* NbSb2 (space group I4/mcm, No. 140): r2SCAN interband ε2 (3 eV) 21, interband ε2 (5 eV) 15
* Ag2ReF7 (space group C2/c, No. 15): r2SCAN largest spin moment within a sphere 0.97 μB
* MnPt3Zn2 (space group P4/mmm): r2SCAN sizes of spin moments (with spin-orbit coupling, Mn) 4.03 μB
* defect chalcopyrite HgGa2Te4 (space group I-4, No. 82): r²SCAN+rVV10 shear modulus 18.7 GPa, Young's modulus 47.3 GPa, Poisson ratio 0.27, density 6.34 g/cm³, hydrostatic bulk modulus 33.7 GPa, universal anisotropy index 0.92; vs expt.: density = 6.42 g/cm³ (tetragonal defect chalcopyrite type, directly measured density)
* CsNa2SbCl6 (space group R3, No. 146): r²SCAN+rVV10 shifted to the HSE06 gap onset of direct absorption at 1 per μm 4.57 eV, computed onset above band gap 0.09 eV, onset of direct absorption at 10 per μm 4.57 eV, direct absorption at 589 nm 0.00 per μm, efficiency of an ideal solar cell 0.5 μm thick by direct absorption 0.0 %
* RbTlCdBr6 (space group P312, No. 149): r²SCAN+rVV10 electron mass (in the ab plane) 0.84 m_e, electron mass (along c) 0.80 m_e
* Ca7Pd3 (space group P63mc, No. 186): r2SCAN electrons outside the atoms per formula unit 0.10
* Li4CoCr3O8 (space group P2/m, No. 10): r²SCAN+U shifted to the HSE06 gap onset of direct absorption at 1 per μm 4.04 eV, computed onset above band gap 0.12 eV, onset of direct absorption at 10 per μm 4.28 eV, direct absorption at 589 nm 0.00 per μm, efficiency of an ideal solar cell 0.5 μm thick by direct absorption 0.0 %